First-principles data

We ran HSE06 + transition-state theory with a kT/h prefactor on near-interface regular oxygen atom, a-HfO2 on a-InGaZn4O7 (1.8 Å into the amorphous InGaZn4O7 from interface 1, total charge +1, reaction: O-H → H on another O, sought towards the channel's middle) (remark: one path at one site in one model; not checked against measurements) and found that its order of magnitude, log10(k/s⁻¹), of the forward rate with zero-point vibrational energy correction at 125 °C is 10.7 and its order of magnitude, log10(k/s⁻¹), of the forward rate with zero-point vibrational energy correction at 400 °C is 11.8.

We ran HISS + transition-state theory with a kT/h prefactor on an O vacancy near the interface of amorphous HfO2 on amorphous In2O3 (2.6 Å into the amorphous In2O3 from interface 2, total charge +1, reaction: H in the O vacancy → the vacancy + H on a nearby anion) (remark: one path at one site in one model; may include a change elsewhere in the stack; not checked against measurements) and found that its order of magnitude, log10(k/s⁻¹), of the forward rate with zero-point vibrational energy correction at 125 °C is -7.4 and its order of magnitude, log10(k/s⁻¹), of the forward rate with zero-point vibrational energy correction at 400 °C is 1.1.

When a Si dangling bond (backed by three O) near the interface of SiO2 on Si(001) (model 2) (2.6 Å into the amorphous SiO2 from interface 1, total charge 0, reaction: Si• + H2 → Si-H + H) is calculated with RPBE + transition-state theory with a kT/h prefactor (remark: one path at one site in one model; the reactants have a lower arrangement; the same calculation in HSE06 missed its lab check), the order of magnitude, log10(k/s⁻¹), of the forward rate with zero-point vibrational energy correction at 125 °C is 9.1 and the order of magnitude, log10(k/s⁻¹), of the forward rate with zero-point vibrational energy correction at 400 °C is 10.9.

When a Si dangling bond with three Si back-bonds near the SiO2/Si0.75Ge0.25(001) interface, the Si0.75Ge0.25 strained to Si (0.8 Å into the Si0.75Ge0.25 from interface 2, total charge 0, reaction: Si-H + H′2 → Si-H′ + HH′) is calculated with HISS + transition-state theory with a kT/h prefactor (remark: one path at one site in one model; the same calculation in HSE06 missed its lab check), the order of magnitude, log10(k/s⁻¹), of the forward rate with zero-point vibrational energy correction at 125 °C is -20.2, the order of magnitude, log10(k/s⁻¹), of the forward rate with zero-point vibrational energy correction at 400 °C is -6.4, the log10(k_reverse [s⁻¹]) at 125 °C, incl. ZPE is -20.3 and the log10(k_reverse [s⁻¹]) at 400 °C, incl. ZPE is -6.5.

When Si_2O≡Si dangling bond near the Si(001)/HfSiO4 interface (0.6 Å into the Si from interface 2, the lower (001) face of Si against HfSiO4, total charge +1, reaction: Si-H + H in a bond of the channel → bare Si + H2) is calculated with HISS + transition-state theory with a kT/h prefactor (remark: one path at one site in one model; the same calculation in HSE06 missed its lab check), the order of magnitude, log10(k/s⁻¹), of the forward rate with zero-point vibrational energy correction at 125 °C is -10.7, the order of magnitude, log10(k/s⁻¹), of the forward rate with zero-point vibrational energy correction at 400 °C is -0.8, the log10(k_reverse [s⁻¹]) at 125 °C, incl. ZPE is 0.9 and the log10(k_reverse [s⁻¹]) at 400 °C, incl. ZPE is 6.0.

When a Si dangling bond with three C back bonds near the interface of SiO2 on 4H-SiC{0001} polar faces (0.8 Å into the 4H-SiC from interface 1, the Si face, (0001), of 4H-SiC against SiO2, total charge 0, reaction: Si-Cl + H2O → Si-OH + HCl) is calculated with HSE06 + transition-state theory with a kT/h prefactor (remark: one path at one site in one model; an end point may not be fully relaxed; not checked against measurements), the order of magnitude, log10(k/s⁻¹), of the forward rate with zero-point vibrational energy correction at 125 °C is -8.4, the order of magnitude, log10(k/s⁻¹), of the forward rate with zero-point vibrational energy correction at 400 °C is 0.5, the log10(k_reverse [s⁻¹]) at 125 °C, incl. ZPE is -12.7 and the log10(k_reverse [s⁻¹]) at 400 °C, incl. ZPE is -2.0.

When a near-interfacial regular In-O bond in model 2 of the amorphous SiO2/InGaZnO4 stack, both layers being amorphous (0.4 Å into the amorphous SiO2 from interface 1, total charge 0, reaction: among the atoms of In-O + H2, a step that breaks H-H and forms In-H and O-H) is calculated with r2SCAN + transition-state theory with a kT/h prefactor (remark: one path at one site in one model; a more direct path may be much lower; not checked against measurements), the order of magnitude, log10(k/s⁻¹), of the forward rate with zero-point vibrational energy correction at 125 °C is -7.0 and the order of magnitude, log10(k/s⁻¹), of the forward rate with zero-point vibrational energy correction at 400 °C is 1.4.

We ran r2SCAN+rVV10 + transition-state theory with a kT/h prefactor on a near-interface Ge dangling bond backed by three Ge, GeO2 on Ge(001) (0.9 Å into the Ge from interface 1, total charge 0, reaction: Ge• + H2 → Ge-H + H) (remark: one path at one site in one model; not checked against measurements) and found that its order of magnitude, log10(k/s⁻¹), of the forward rate with zero-point vibrational energy correction at 125 °C is -3.8 and its order of magnitude, log10(k/s⁻¹), of the forward rate with zero-point vibrational energy correction at 400 °C is 3.3.

When near-interfacial V_O in an amorphous HfO2/InGa3Zn2O8 bilayer, both layers amorphous (5.5 Å into the amorphous HfO2 from interface 2, total charge +2, reaction: H in the O vacancy + H on a nearby anion → the vacancy + H2) is calculated with HSE06 + transition-state theory with a kT/h prefactor (remark: one path at one site in one model; not checked against measurements), the order of magnitude, log10(k/s⁻¹), of the forward rate with zero-point vibrational energy correction at 125 °C is -8.6 and the order of magnitude, log10(k/s⁻¹), of the forward rate with zero-point vibrational energy correction at 400 °C is 0.4.

We ran r2SCAN+rVV10 + transition-state theory with a kT/h prefactor on silicon dangling bond with two N neighbors and one O neighbor, near the interface between Si(001) and Si2N2O (3.5 Å into the amorphous Si2N2O from interface 1, total charge 0, reaction: Si• + H2O → Si-OH + H) (remark: one path at one site in one model; the released atom ends up bonded, not free; not checked against measurements) and found that its order of magnitude, log10(k/s⁻¹), of the forward rate with zero-point vibrational energy correction at 125 °C is 0.9, its order of magnitude, log10(k/s⁻¹), of the forward rate with zero-point vibrational energy correction at 400 °C is 6.0, its log10(k_reverse [s⁻¹]) at 125 °C, incl. ZPE is -2.6 and its log10(k_reverse [s⁻¹]) at 400 °C, incl. ZPE is 4.0.

When an N vacancy near the interface of a Si3N4 layer on the polar faces of Al0.25Ga0.75N (3.9 Å into the Al0.25Ga0.75N from interface 1, the metal face, (0001), of Al0.25Ga0.75N against Si3N4, total charge +2, reaction: H in the N vacancy → the vacancy + H on a nearby anion) is calculated with r2SCAN + transition-state theory with a kT/h prefactor (remark: one path at one site in one model; not checked against measurements), the order of magnitude, log10(k/s⁻¹), of the forward rate with zero-point vibrational energy correction at 125 °C is -14.7 and the order of magnitude, log10(k/s⁻¹), of the forward rate with zero-point vibrational energy correction at 400 °C is -3.2.

When silicon dangling bond with two N neighbors and one O neighbor, near the interface between Si(001) and Si4O5N2 (1.9 Å into the amorphous Si4O5N2 from interface 1, total charge +1, reaction: Si-H + H on an anion → bare Si + H2) is calculated with HISS + transition-state theory with a kT/h prefactor (remark: one path at one site in one model; the bonds that change differ from those named; the reactants have a lower arrangement; not checked against measurements), the order of magnitude, log10(k/s⁻¹), of the forward rate with zero-point vibrational energy correction at 125 °C is 0.7 and the order of magnitude, log10(k/s⁻¹), of the forward rate with zero-point vibrational energy correction at 400 °C is 5.9.

We ran HISS + transition-state theory with a kT/h prefactor on near-interfacial V_O in an amorphous Al2O3/In3GaZn2O8 bilayer, both layers amorphous (1.7 Å into the amorphous In3GaZn2O8 from interface 2, total charge +1, reaction: H in the O vacancy → the vacancy + H on a nearby anion) (remark: one path at one site in one model; not checked against measurements) and found that its order of magnitude, log10(k/s⁻¹), of the forward rate with zero-point vibrational energy correction at 125 °C is -10.9, its order of magnitude, log10(k/s⁻¹), of the forward rate with zero-point vibrational energy correction at 400 °C is -0.9, its log10(k_reverse [s⁻¹]) at 125 °C, incl. ZPE is -9.1 and its log10(k_reverse [s⁻¹]) at 400 °C, incl. ZPE is 0.1.

We ran HISS + transition-state theory with a kT/h prefactor on an O vacancy near the o-Hf0.5Zr0.5O2(100)/a-SiO2 interface (0.3 Å into the orthorhombic Hf0.5Zr0.5O2 from interface 1, total charge +2, reaction: H in the O vacancy + H on a nearby anion → the vacancy + H2) (remark: one path at one site in one model; an end point may not be fully relaxed; more than one step, with one saddle converged; not checked against measurements) and found that its order of magnitude, log10(k/s⁻¹), of the forward rate with zero-point vibrational energy correction at 125 °C is 10.0 and its order of magnitude, log10(k/s⁻¹), of the forward rate with zero-point vibrational energy correction at 400 °C is 11.4.

When near-interfacial V_O in an amorphous HfO2/InGaZnO4 bilayer, both layers amorphous (5.6 Å into the amorphous HfO2 from interface 2, total charge +2, reaction: H in the O vacancy + H on a nearby anion → the vacancy + H2) is calculated with HSE06 + transition-state theory with a kT/h prefactor (remark: one path at one site in one model; the H2 is bound to the site; an end point may not be fully relaxed; may include a change elsewhere in the stack; more than one step, with one saddle converged; the reactants have a lower arrangement; not checked against measurements), the order of magnitude, log10(k/s⁻¹), of the forward rate with zero-point vibrational energy correction at 125 °C is 10.8 and the order of magnitude, log10(k/s⁻¹), of the forward rate with zero-point vibrational energy correction at 400 °C is 11.9.

We ran RPBE + transition-state theory with a kT/h prefactor on an As dangling bond (backed by two Ga and one As) near the interface of Al2O3 on As-terminated GaAs(001) (1.6 Å into the GaAs from interface 2, the lower As-terminated (001) face of GaAs against Al2O3, total charge 0, reaction: As-H → bare As + H in a nearby bond) (remark: one path at one site in one model; a route with other bond changes is lower; the bonds that change differ from those named; not checked against measurements) and found that its order of magnitude, log10(k/s⁻¹), of the forward rate with zero-point vibrational energy correction at 125 °C is 1.3, its order of magnitude, log10(k/s⁻¹), of the forward rate with zero-point vibrational energy correction at 400 °C is 6.3, its log10(k_reverse [s⁻¹]) at 125 °C, incl. ZPE is -3.8 and its log10(k_reverse [s⁻¹]) at 400 °C, incl. ZPE is 3.3.